First-principles data

compound & space group & system & functional & remark & result \\
\hline
α-quartz SiO2(10-10) with 7.6 vicinal silanols per nm² & - & recoil ejection of Si(OH) from the surface, kick along the outward normal to the group Si(OH) as a whole, which has 3 Si-O bonds to the surface and whose Si lies 1.35 Å below the highest atom, 1.31 nm² cell at 0 K, one trajectory after a recoil of 26.13 eV, the departing fragment being the kicked atoms with any ligands that hung on them, less any that have broken away & r²SCAN molecular dynamics & - & m$_{sph}$ of the departing fragment at t = 60.38 fs 0.48 μ_B; m$_{sph}$ of the departing fragment at t = 92.8 fs 0.41 μ_B; m$_{sph}$ of the departing fragment at t = 125.58 fs 0.28 μ_B; m$_{sph}$ of the departing fragment at t = 152.47 fs 0.41 μ_B \\
WO$_{2}$Cl$_{2}$* dissociation into WO$_{2}$Cl* and Cl* on the Si-terminated (112) surface of tetragonal WSi$_{2}$ with 5.6 preadsorbed I atoms per nm² & - & surface cell area 1.24 nm² & harmonic transition-state theory on RPBE//rev-vdW-DF2 & the surface itself rearranges; the layer rearranges into a lower form than its reference; an adsorbed state may be short-lived; the saddle has no imaginary mode on a rigid slab; counts from the reactant's rearranged layer; the top may be too high, as its layer is in a higher form than the reactant's; may include a further rebuilding of the surface; may be too fast, as any rise to the separated fragments isn't counted; the reactant is unbound in this method, so this means little & log10 of the forward rate constant in s⁻¹ at 200 °C 6.9; log10 of the forward rate constant in s⁻¹ at 300 °C 7.9; log10 of the forward rate constant in s⁻¹ at 400 °C 8.6 \\
splitting of surface-bound N$_{2}$H$_{4}$ into 2 surface-bound NH$_{2}$ fragments on molybdenum(321) with a pre-existing fluorine coverage of 10.8 atoms per nm² & - & surface cell area 1.11 nm² & harmonic transition-state theory on RPBE//rev-vdW-DF2 & - & lg(k$_{rev}$/s⁻¹) at 300 °C, site-normalised, unit coverages -8.2 \\
rutile SnO$_{2}$ & #136 & S substituting for O (SO), uncharged defects at 1E20/cm3, mean over crystal directions & HSE06 (partly with r²SCAN force constants) + T-matrix and Boltzmann transport & the same calculation in r2SCAN missed its lab check & reduction in lattice thermal conductivity at room temperature 23 %; extra thermal resistivity at room temperature 6.2 m K/kW \\
AlN & - & Mg-Zn pair (MgAl–ZnAl), charge 0, spin 1, about Cs symmetry, nucleus: N with 3 Al at 1.86 to 1.89 Å and 1 Zn at 1.93 Å, 3.18 Å from the atom with the most spin, mean of 2 alike & HSE06 & - & ¹⁴N isotropic hyperfine coupling constant 2.30 MHz; ¹⁴N anisotropic hyperfine constant b (A∥ = a + 2b) 2.58 MHz; ¹⁴N nuclear quadrupole coupling constant 1.35 MHz; η$_{Q}$ 0.32; net unpaired spin inside the atomic Voronoi polyhedron 0.135 electrons; site-projected net spin of s character (PAW sphere) 0.004 electrons \\
the reaction NiCl2* → NiCl* + Cl* on Ni/Si-terminated NiSi(111) precovered with 7.8 Ni per nm² & - & 1.16 nm² cell & harmonic transition-state theory on optB88-vdW//rev-vdW-DF2 & the same calculation in rev-vdW-DF2 missed its lab check on clean surfaces' barriers; it may split as it lands; the barrier may be too high, as the path starts above the reactants' lowest state; the saddle has no imaginary mode on a rigid slab & log10 of the forward rate constant in s⁻¹ at 200 °C 10.3; log10 of the forward rate constant in s⁻¹ at 300 °C 10.7; log10 of the forward rate constant in s⁻¹ at 400 °C 11.0 \\
polar orthorhombic (Pca21) HfO$_{2}$ with Sn on 6.25% of the cation sites & - & film orientation (001), 0% biaxial strain, single quasi-random Hf$_{30}$Sn$_{2}$O$_{64}$ supercell, lowest unconstrained path located for switching 32 formula units & HSE06 on r²SCAN+rVV10 geometries & not checked against measurements & ferroelectric switching energy barrier 42.9 meV per formula unit \\
InAl3As4 & P-43m & Co on In's site, an ordered alloy & r²SCAN with HSE06 band edges & not converged with the cell's size; less sure for a partly filled d or f shell; a charge may not be stable; this method missed its lab check & E(+/0) - E$_{VBM}$ 0.04 eV; E$_{CBM}$ - E(+/0) 2.11 eV \\
one Ga atom on a free-standing trigonal-prismatic (1H) WSe$_{2}$ monolayer missing two adjacent Se atoms from its upper face & - & landing site when arriving from above, periodic 79-atom sheet & r²SCAN+rVV10 & - & E$_{HOMO}$ vs. vacuum level on the side with the atom -5.18 eV; LUMO energy relative to the vacuum level on the atom's side -4.58 eV \\
zinc-blende InP & F-43m & Cd on In's site next to P on In's site, charge +1, atom: Cd with 4 P at 2.52 to 2.67 Å, part of the defect & r²SCAN ΔSCF & such values missed their lab check, which had only other elements; one k-point can split like atoms by about 0.3 eV & Cd 3d core-level binding energy shift relative to substitutional Cd on the In site in charge state -1 0.61 eV; initial-state contribution to the Cd 3d core-level shift relative to substitutional Cd on the In site in charge state -1 0.59 eV; core-hole screening contribution to the Cd 3d binding-energy shift with respect to substitutional Cd_In with charge -1 0.02 eV \\
rearranged form of fluorinated rutile TiO2(110), with terminal F and bridging F & - & recoil ejection of F from the surface, kick along the outward normal to the F atom, which has 1 F-Ti bond to the surface and is outermost, 1.15 nm² cell at 0 K & RPBE on r²SCAN geometries & not checked against measurements & energy cost of removing a neutral fluorine atom with all atomic positions fixed 5.52 eV \\
InAlP2 (P-4m2) with O on 1.56% of the P sites (3.4×10²⁰ cm⁻³) & - & ordered alloy, periodic array of neutral dopants, at the undoped r2SCAN lattice, no spin-orbit coupling & TASK on r²SCAN geometries & not checked against measurements & energy shift of the top of the valence band on doping, with the cores of the host atoms lined up -0.020 eV; Bloch character retained by the valence band edge 95 %; oxygen character of the valence band edge 0.2 %; E$_{v}$(minority spin) − E$_{v}$(majority spin) 0.005 eV; doping-induced conduction band edge shift (aligned at the host cores) 0.036 eV; conduction-band-edge spectral weight after doping 90 % \\
F interstitial in amorphous In-Zn-O (In:Zn = 1:5) & - & - & r2SCAN & a learned potential made the glass; not checked against measurements; a lower hop is often missed; one hop doesn't show how mobile it is & SD of the lowest hop barrier over sites, F hopping at charge -1 0.43 eV \\
HfF$_{4}$(100) surface & - & ligand transfer F* + SiCl3(CH3) → Cl* + SiFCl2(CH3), which hands Cl to a top Hf atom (originally bonded to 6 F), 1.52 nm² surface cell & r²SCAN+rVV10 & - & transition-state Bader charge of the reacting Hf atom 2.89 e; transition-state Bader charge of the reacting F atom -0.81 e; transition-state Bader charge of the reacting Si atom 2.94 e; transition-state Bader charge of the reacting Cl atom -0.65 e \\
GaAs & - & B-vacancy pair (BGa–VGa), charge 0, spin 3/2, about Cs symmetry, nucleus: As with 1 B at 2.16 Å and 3 Ga at 2.49 Å, 3.47 Å from the atom with the most spin & HSE06 & the ground state is unsure; the isotropic part lacks core polarization; in a test radical the isotropic part was over 25% off the all-electron value & smallest-magnitude principal value of the ⁷⁵As hyperfine tensor 18.2 MHz; intermediate-magnitude principal value of the ⁷⁵As hyperfine tensor 19.2 MHz; ⁷⁵As hyperfine principal component A$_{zz}$ (largest in magnitude) 35.4 MHz \\
short-circuited Ru(0001)/Pca2_1-HfO$_{2}$(111)/Ru(0001) heterostructure & - & 6 cation planes thick, hcp Ru strained to fit the film, abrupt single-domain model, polarization counted from cubic fluorite, with 1 O added for each outermost cation at its top interface, polarized toward the top interface & r²SCAN+rVV10 & not checked against measurements & polarisation along the film normal at mid-thickness as a proportion of its bulk value 124 % \\